DFT results

La2CuAsS5 (Cmc21) | r2SCAN with spin–orbit coupling | valence spin splitting: 20 meV | conduction spin splitting: 0.00 meV | conduction spin splitting coefficient α: 0.12 eV Å